Simulation summary

## GaF2(H2O)-NHGa(OH)2(H2O) in water, reactant state, dash marks the bond to be attacked
B3LYP-D4/C-PCM results
Ga-N distance (bond to the leaving group): 1.954 Å